According to LAK, W_K in cubic potassium tantalum oxide (1 of 8 replaced) (remark: doubtful: the moment doesn't fit the electron count, so bands are partly filled on this k-mesh) has a total spin magnetic moment of the cell of 3.785 Bohr magnetons and a largest local magnetic moment (spin contribution) of 3.001 Bohr magnetons.
At the DFT (PBEsol) level, Cu_Mn in βII-lithium manganese orthosilicate (1 of 4 replaced) shows a total spin magnetic moment of the cell of 14 Bohr magnetons and a largest local magnetic moment (spin contribution) of 3.965 Bohr magnetons.
According to r2SCAN meta-GGA, Si_P in LaH6P3O12 in P3, No. 143 (1 of 9 replaced) (remark: doubtful: the cell isn't fully relaxed) has a total spin magnetic moment of the cell of 1 Bohr magnetons and a largest local magnetic moment (spin contribution) of 0.377 Bohr magnetons.
At the TASK level, Ba_Rb in RbK2Bi in Fm-3m, No. 225 (1 of 8 replaced) (remark: doubtful) shows a total spin magnetic moment of the cell of 1 Bohr magnetons.
According to DFT (PBEsol), neutral V_Rh in AgRhGeS4 in Imma, No. 74 (28-atom simulation cell) (remark: doubtful) has a total spin magnetic moment of the cell of 0.318 Bohr magnetons and a largest local magnetic moment (spin contribution) of 0.045 Bohr magnetons.
According to r2SCAN+D3(BJ), Mg_Bi in Ca2Bi2Se5 in P-3m1, No. 164 (1 of 8 replaced) (remark: doubtful: the moment doesn't fit the electron count, so bands are partly filled on this k-mesh) has a total spin magnetic moment of the cell of 0.555 Bohr magnetons and a largest local magnetic moment (spin contribution) of 0.089 Bohr magnetons.
According to r2SCAN meta-GGA, neutral V_Si in antifluorite dimagnesium silicide (48-atom simulation cell) (remark: doubtful: the moment doesn't fit the electron count, so bands are partly filled on this k-mesh) has a total spin magnetic moment of the cell of 1.852 Bohr magnetons and a largest local magnetic moment (spin contribution) of 0.022 Bohr magnetons.
At the r2SCAN meta-GGA level, Ag_Fe in K2FeGeTe4 in I-42m, No. 121 (1 of 4 replaced) shows a total spin magnetic moment of the cell of 13 Bohr magnetons and a largest local magnetic moment (spin contribution) of 3.612 Bohr magnetons.
According to DFT-LDA, Cd substituting for In (next to 4 As) in In5As3S3 in Pm (1 in 15) (remark: doubtful) has a total spin magnetic moment of the cell of 0.000 Bohr magnetons and a largest local magnetic moment (spin contribution) of 0.000 Bohr magnetons.
According to DFT (PBEsol), Te substituting for Cl in GdWO4Cl in C2/m (1 in 4) has a total spin magnetic moment of the cell of 29 Bohr magnetons and a largest local magnetic moment (spin contribution) of 6.876 Bohr magnetons.
According to BLYP, neutral F_i in MgZnO2 in P2/m, No. 10 (32-atom simulation cell) (remark: doubtful) has a total spin magnetic moment of the cell of 0.500 Bohr magnetons and a largest local magnetic moment (spin contribution) of 0.209 Bohr magnetons.
At the OFR2 level, Sb_Si in calcium silicon nitride in I-42d, No. 122 (1 of 16 replaced) shows a total spin magnetic moment of the cell of 1 Bohr magnetons and a largest local magnetic moment (spin contribution) of 0.146 Bohr magnetons.